Formula, Symmetry, System, Theory, Remark, Result
Ir5 Sn7, #107, "substitutional Bi impurity at the Sn site (Bi(Sn)) (site 1 of 3), site fraction 1/21", GGA-PBEsol, -, substitutional energy 0.66 eV
delafossite PdCoO2, R-3m, "Rh substituting for Co, 1 in 7", HSE, -, substitutional energy 1.45 eV
Fe6 Hf1 Sn6, #191, "(10-11) face, 8.1 Å slab", mBEEF, not the ground state, net spin moment 1.16 μB/atom
S5 Se1 Zn6, #21, "neutral vacancy on the S sublattice (V(S)) (site 3 of 3), 24-atom supercell", HSE, -, average outward relaxation of the first-neighbor shell around the defect -0.087 angstrom; maximum host-atom displacement Δr_max 0.657 angstrom
Ca2 Cu2 Ga1, #15, "(010) face, 11.1 Å slab", HSE12s, -, calculated Eg 0.00 eV
Ca1 Mg2 O4 Zn1, #25, -, GGA-PBEsol, -, density ρ 4.295 g/cc; ⟨dNN⟩ 2.131 angstrom; a-axis length 3.076 angstrom; b 4.421 angstrom; c-axis length 6.200 angstrom; avg. distance from Zn to its 6 NNs 2.211 angstrom
Ge2 Ni2 Pr1, #139, "substitutional La impurity at the Pr site (La(Pr)), site fraction 1/5", GGA-PBEsol, doubtful, substitutional energy -0.12 eV
S4 Se2 Sn2 Ta1, #164, "neutral vacancy on the Ta sublattice (V(Ta)), 36-atom cell, μi = μi(pure element)", PET-OMat-S (machine-learned potential), doubtful: it includes the strain energy of another functional's geometry, defect formation enthalpy ΔHf 3.41 eV
Er2 Mg1, #139, "(001) face, 6.6 Å slab", GGA-PBEsol, -, ⟨dNN⟩ 3.266 angstrom; geometric slab thickness excluding atomic radii 4.047 angstrom; min. internuclear distance 3.266 angstrom
Ni4 P2 Ta1, #136, -, GGA-PBEsol, -, electronic DOS in a window of about ±0.4 eV centered on the Fermi energy 0.644 states/eV per atom
Ba1 Ca1 Sn2 Zn2, #164, "(11-20) face, 4.7 Å slab", GGA-PBEsol, -, E_vac − EF 3.26 eV
delta′-Ti2N, #141, "substitutional Se impurity at the N site (Se(N)), site fraction 1/10", HSE, -, electronic DOS in a window of about ±0.4 eV centered on the Fermi energy 0.338 states/eV per atom
Co1 Ga1 Ru1 Ta1, #216, "neutral antisite Co on the Ga sublattice (Co(Ga)), 32-atom cell, μi = μi(pure element)", MS-PBEl, doubtful: it includes the strain energy of another functional's geometry, defect formation enthalpy ΔHf 1.39 eV
Al1 Au2 Ti5, #139, -, LDA, -, electronic DOS in a window of about ±0.4 eV centered on the Fermi energy 1.051 states/eV per atom
Au3 Cs1 Rb2 Sb2, #166, -, HSE, -, G_VRH 7.63 GPa; Hill-averaged Young's modulus 19.85 GPa; C11 24.76 GPa; C12 8.33 GPa; C13 12.91 GPa; C33 36.06 GPa
ordered W0.2Mo0.8Rh, #123, "substitutional Pd impurity at the Rh site (Pd(Rh)) (site 3 of 3), dopant: Pd, 10%", r²SCAN+D3(BJ)+SOC, -, electronic DOS in a window of about ±0.4 eV centered on the Fermi energy 0.609 states/eV per atom